tetragonal K2MnI2Cl4 (space group I4/mmm, tetragonal) was studied in DFT-HSE06 (remark: doubtful: the cell and its end members may not have kept one structure), where its energy of mixing from K2MnCl6 and K2MnI6 in the Fm-3m structure equals 14.81 meV/atom.